HSE06 (partly with r²SCAN force constants) + T-matrix and Boltzmann transport gives boron replacing indium (B$_\text{In}$) in bixbyite In$_{2}$O$_{3}$ (In site with C2 point symmetry, q = +3, N$_{unpaired}$ = 1, off-site B, no scattering by free carriers, 1×10²⁰ defects per cm³) (remark: the same calculation in r2SCAN missed its lab check on dopants that give free carriers; the defect's scattering is probably a little low; leaves out scattering by the defect's spin or reorientation) a relative decrease in lattice thermal conductivity κ$_{L}$ at room temperature of 27 % and an added lattice thermal resistivity Δ(1/κ$_{L}$) at room temperature of 29 m K/kW. HSE06 on r²SCAN geometries gives an O atom (bonded to 1 Ga and 2 Zn; 3.03 Å from the defect) at an O vacancy holding one H (charge -1; as H on metal; the missing O was bonded to 2 Ga and 1 Zn; nearest metals Ga at 1.9 Å, Zn at 2.1 Å, Ga at 2.6 Å, Zn at 3.0 Å and Zn at 3.1 Å) in amorphous Ga-Zn oxide (Ga:Zn = 1:1) (remark: such values missed their lab check; a learned potential made the glass; metals trap two of the electrons) a C_Q(¹⁷O) of 5.86 MHz. r²SCAN-D4/SMD//B3LYP-D4 gives the aqueous oxidation of the Si-Si bond of SiH2(SiH3)-SiH3 (a cluster model of silicon) by HO2⁻ (4 further explicit waters, etchant at 1 mol/L, multistep oxidation) (remark: this method missed its lab check; the change with temperature is unreliable) a lg(k/s⁻¹) per bond from Eyring theory at 80 °C and c(etchant) = 1 mol/L of 6.3. a mean-field microkinetic model on r²SCAN+rVV10//rev-vdW-DF2 (worse than guessing on published processes) gives thermal ALD of Mo on Mo(111) from Mo(PhEt)2, then HCOOH (doses: 10 Pa for 2 s then 100 Pa for 10 s, with 5 s purges, PhEt: ethylbenzene) (remark: this model missed its lab check; the precursor already loosens a ligand as it lands; the model has no sink for the precursor's carbon, so any that stays limits growth; saturation is unsure, as dense layers rebuild the surface; self-limited growth, with solid MoC favoured; growth that counts as self-limited may still rise with the dose) a net areal density of Mo atoms added per cycle at 300 °C of 26 atoms/nm² and a net areal density of Mo atoms added per cycle at 400 °C of 30 atoms/nm². HSE06 predicts that nitrogen replacing phosphorus paired with the phosphorus vacancy (N$_\text{P}$–V$_\text{P}$) in InP (ground-state structure at each charge state q) has a lowest eigenvalue of the elastic dipole tensor in charge state +1, with the Fermi level at the VBM (positive for lattice expansion) of -19.4 eV, an intermediate principal component of the defect elastic dipole in charge state +1, Fermi energy at the valence-band maximum, positive for a defect that expands the host of -13.1 eV and a most positive principal value of the elastic dipole tensor for charge state +1, Fermi level pinned at the VBM (positive for an expansive defect) of -8.8 eV. HSE06 on r²SCAN geometries gives an O atom (bonded to 4 In at 2.07 to 2.29 Å) in amorphous In-Ga-O with In:Ga = 3:1 (quenched sample no. 8, free of defects) (remark: such values missed their lab check; a learned potential made the glass) a C_Q(¹⁷O) of 2.27 MHz. B3LYP-D4/C-PCM predicts that the second intermediate in the aqueous cleavage of the Sc-O bond of Sc(OH)2(H2O)-OSi(OH)3 (a cluster model of a silicate of Sc) by HF with H3O⁺ (3 further explicit waters, etchant at 1 mol/L, its parts already together, a path on which the metal first binds the new group; at this point: with the bond whole and a new group other than water on the metal) has a distance between the central Sc and the leaving O of 2.290 Å, a length of the new Sc-F bond of 1.912 Å and an entering group–reaction centre–leaving group bond angle of 173 deg. r²SCAN+rVV10//rev-vdW-DF2 gives Al(CH3) adsorbed on Al-terminated Ni2Al3(10-11) (remark: the same calculation in rev-vdW-DF2 missed its lab check) a formation energy with Al(s), CH$_{4}$(g) and H$_{2}$(g) as reference states of -0.01 eV. RPBE on rescaled r²SCAN geometries predicts that bromine hopping between interstitial positions in cubic W [Pm$\bar{3}$n] (remark: not checked against measurements; the small cell strains the saddle, raising its energy) has a classical energy barrier to three-dimensional migration (no ZPE) of 0.72 eV and a migration energy E$_{m}$ for three-dimensional diffusion including r2SCAN ZPE of 0.70 eV. DD-PBE0 on HSE06 geometries predicts that C on B's site next to C on B's site in h-BN [P63/mmc] (at the measured lattice, charge +1, spin 1/2, about C2v symmetry, nucleus: N with 2 C at 1.39 Å and 1 B at 1.52 Å, 1.39 Å from the atom with the most spin) has a ¹⁴N isotropic hyperfine coupling constant of -13.3 MHz, an axial part b of the ¹⁴N hyperfine interaction (A∥ = a$_{iso}$ + 2b) of -3.39 MHz, a ¹⁴N nuclear quadrupole coupling constant of 2.39 MHz and a Voronoi spin population of the atom of -0.044 electrons. HSE06 ΔSCF on r²SCAN+rVV10 geometries gives a Xe atom (bonded to 2 F) of intact adsorbed XeF2 on fluorinated monoclinic HfO2(-111), with 18.3 F per nm² (coverage 0.76 per nm²) (remark: not checked against measurements; the surface is metastable, as it has a lower form; a bond of the surface opens; less sure, as electrons probably drifted into a level that the hole pulls down) a xenon 3d5/2 core-electron binding energy shift (ΔCEBE) from Xe bonded to 2 F in gaseous XeF$_{2}$ of 0.27 eV. HSE06 ΔSCF predicts that a Si atom (bonded to 1 H at 1.47 Å, 1 N at 1.71 Å and 2 Si at 2.33 to 2.35 Å; bonded to the added H; 1.2 Å into the Si from the interface) at interstitial H (charge -1; 0.1 Å into the amorphous Si4O5N2 from the interface) in a stack of Si4O5N2 on Si(001) (remark: atoms' shifts narrowly missed their lab check; one small model of the interface; the frozen core made Si's shifts 12% too large in test molecules) has a ΔE$_{B}$(Si 2p) relative to the same atom in the defect-free system of -1.38 eV. DD-RSH-CAM predicts that rhodium replacing tantalum (Rh$_\text{Ta}$) in ferroelectric LiO$_{3}$Ta [R3c] has a 0–0 transition energy for electron capture starting from charge state -1 of 3.69 eV, an E$_{rel}$ (e⁻ capture at q = -1) of 0.96 eV, a mean phonon energy of the q → q − 1 electron-capture transition with q = -1 of 96 meV, a lower bound to the Huang-Rhys S factor for electron capture at a centre in charge state -1 of 9.9, a classical NMP barrier (e⁻ capture, initial charge state -1) of 1.96 eV and an E$_{em}$ (radiative e⁻ capture, initial charge -1) of 2.74 eV. r2SCAN predicts that an O atom (bonded to 3 In; 2.80 Å from the defect) at an O vacancy holding one H (charge -1; as H on metal; the missing O was bonded to 4 In; nearest metals In at 2.0 Å, In at 2.4 Å, Zn at 2.6 Å, In at 2.8 Å and In at 2.8 Å) in amorphous indium gallium zinc oxide with an atomic ratio of In:Ga:Zn = 10:1:1 (remark: not checked against measurements; a learned potential made the glass; it may ionize in a larger cell; metals trap two of the electrons, and in HSE06 such forms are almost never as stable as charge +1; includes a lasting rearrangement of the glass; without the cell's charged background, about 0.2 eV higher per unit of positive charge; with the core hole its sign may differ) has an O 1s binding energy shift without final-state effects, relative to the O average in the defect-free film of -0.10 eV and an initial-state contribution to the O 1s binding energy shift, referenced to the same atom with no defect present of 0.03 eV. LDA predicts that (Zn, La) co-substituted perovskite SrHfO$_{3}$ (1 Zn on Hf sites and 2 La on Sr sites per 8 formula units) (lowest-energy config. found, stress = 0, SG P1, pseudocubic a ≤ b ≤ c, single domain, 0 K, const. strain) (remark: the same calculation in r2SCAN+rVV10 missed its lab check) has a smallest eigenvalue of the static dielectric tensor of 26.5, an intermediate principal static dielectric constant of 26.8 and a largest eigenvalue of the static dielectric tensor of 29.7. PBE0-D3(BJ)/SMD//B3LYP-D4 gives the aqueous cleavage of the Si-P bond of SiH2(OH)-PH2 (a cluster model of phosphorus-doped silicon) by acid hydrolysis with H3O⁺ (3 more waters included explicitly, 1 mol dm⁻³ etchant, proceeds directly with no adduct) (remark: this method missed its lab check; probably too high, as the hydronium must stay beside the bond) a Gibbs free energy of association of the separated reactants into the reactant complex at 25 °C of 29.2 kJ mol⁻¹, a G$_{rel}$ of the first TS (H transfer) at 25 °C, referenced to the free reactants of 65.4 kJ mol⁻¹, a free energy ΔG$_{int}$ at 25 °C of the reaction intermediate prior to bond scission relative to the free reactants of 58.7 kJ mol⁻¹ and a Gibbs free energy change from the separated reactants to the product complex at 25 °C of -28.8 kJ mol⁻¹.